Calculated properties

PET-OMAD-S (machine-learned potential) gives a (100) slab of ordered Ge₀.₄Si₀.₆ [No. 12] (film thickness: 9.8 Å, termination: H) a surface energy relative to the bulk and H2 molecules of 0.143 J/m².

PET-OMat-S (machine-learned potential) predicts that a (11-20) slab of ordered Si₀.₂₅Ge₀.₇₅ [No. 156] (film thickness: 8.0 Å, termination: H) has a surface energy relative to the bulk and H2 molecules of 0.205 J/m².

DFT-LDA gives a (110) slab of diamond cubic elemental silicon [No. 227] (film thickness: 9.7 Å, termination: H) a surface energy relative to the bulk and H2 molecules of -0.012 J/m².

DFT (PBEsol) gives the (11-20) surface of SnGe [P63mc] (8.6 Å film, hydrogen-capped) a surface energy relative to the bulk and H2 molecules of 0.412 J/m².

MACE-MPA-0 (machine-learned potential) gives a (110) slab of zincblende Si₀.₅Ge₀.₅ (film thickness: 3.9 Å, termination: H) a surface energy relative to the bulk and H2 molecules of 0.119 J/m².

DFT-LDA predicts that a (0001) slab of 4H-germanium (film thickness: 13.3 Å, termination: H) has a surface energy relative to the bulk and H2 molecules of 0.148 J/m².

DFT (PBE) predicts that a (10-10) slab of wurtzite carborundum (film thickness: 8.0 Å, termination: H) has a surface energy relative to the bulk and H2 molecules of -0.044 J/m².

SevenNet-l3i5 (machine-learned potential) gives a (11-20) slab of ordered Sn₀.₂₅Ge₀.₇₅ [No. 160] (film thickness: 8.3 Å, termination: H) a surface energy relative to the bulk and H2 molecules of 0.525 J/m².

PET-OMat-S (machine-learned potential) gives a (010) slab of GeSi₅ [No. 44] (film thickness: 17.4 Å, termination: H) a surface energy relative to the bulk and H2 molecules of 0.092 J/m².

DFT (PBEsol) gives a (100) slab of Si₃Ge₂Sn [No. 44] (film thickness: 6.0 Å, termination: H) a surface energy relative to the bulk and H2 molecules of 0.247 J/m².

PW91 gives a (10-10) slab of wurtzite tin monocarbide (film thickness: 15.4 Å, termination: H) (remark: doubtful: it includes the strain energy of another functional's geometry) a surface energy relative to the bulk and H2 molecules of -0.304 J/m².

DFT (PBEsol) predicts that a (100) slab of SnSi₅ [No. 119] (film thickness: 4.0 Å, termination: H) has a surface energy relative to the bulk and H2 molecules of 0.196 J/m².

PET-OMAD-S (machine-learned potential) gives a (100) slab of SnSi₂Ge₃ [No. 119] (film thickness: 4.0 Å, termination: H) a surface energy relative to the bulk and H2 molecules of 0.262 J/m².

DFT (PBE) gives a (010) slab of SnSiGe [No. 8] (film thickness: 4.2 Å, termination: H) a surface energy relative to the bulk and H2 molecules of 0.263 J/m².

PET-OMat-S (machine-learned potential) gives the (11-20) surface of SnSi3 [P3m1] (10.0 Å film, hydrogen-capped) a surface energy relative to the bulk and H2 molecules of 0.018 J/m².

DFT (PBEsol) predicts that the (11-20) surface of Sn2SiGe3 [P3m1] (8.4 Å film, hydrogen-capped) has a surface energy relative to the bulk and H2 molecules of 0.281 J/m².